Computed values

At the HSE06 level, the Hf-vacancy pair (Hf_{Y}–Vac_{O}) in cubic Y2O3 in Ia-3 (charge 0, spin 1/2, on the Y site with 6 O at a mean 2.28 Å, about C1 symmetry, nucleus: Y with 5 O at 2.27 to 2.34 Å, 3.92 Å from the atom with the most spin) shows a net unpaired spin inside the atomic Voronoi polyhedron of 0.207 electrons, a spin-up minus spin-down s occupation in the atom's PAW sphere of 0.014 electrons, a PAW-sphere p spin population of the atom of 0.024 electrons, an integrated d spin density inside the atomic PAW sphere of 0.093 electrons and a f-electron spin density integrated over the atomic PAW sphere of 0.001 electrons.
At the harmonic transition-state theory on r2SCAN+rVV10//rev-vdW-DF2 level, the Rh(acac)(CO)2* → Rh(CO)2* + acac* step on Rh(111) with 7.6 CO per 100 Å² preadsorbed (1.57 nm² cell, acac: acetylacetonate) (remark: the same calculation in rev-vdW-DF2 missed its lab check on clean surfaces' barriers; the barrier may be far too high, as the path may not begin at the reactant's lowest pose; the barrier may be far too high, as the top wasn't joined to the reactant; no saddle, as the path falls straight to the products; the slab's lower magnetic state isn't used; may be too fast, as any rise to the separated fragments isn't counted) shows a log10(k1/s⁻¹), forward step, T = 200 °C of -0.2, a log10(k1/s⁻¹), forward step, T = 300 °C of 1.9, a log10(k1/s⁻¹), forward step, T = 400 °C of 3.3 and a decadic logarithm of the reactive sticking coefficient at 300 °C in the absence of blocking by the layer of 0.0.
At the rev-vdW-DF2//r2SCAN+rVV10 level, the ligand transfer F* + Hacac → acac* + HF, which hands acac to a top Al atom (originally bonded to 5 F) on α-AlF3(11-20) (1.39 nm² cell) (remark: r2SCAN+rVV10 missed its lab check on barriers; a lower path may exist; the product has a lower form; the saddle may be that of another motion) shows an overall barrier including desorption (largest rise from any state to a later one) of 1.45 eV.
According to r2SCAN, a V_O–H pair near the Al2O3/GaN(0001) heterointerface (interface 1, GaN (0001) (Ga face)/amorphous Al2O3, d = 2.7 Å into the Al2O3) (remark: one site in one model; the carrier is trapped on other atoms nearby; not checked against measurements) has a dissociation energy for release of a free H atom, defect charge q = +1 in both initial and final states of 3.00 eV.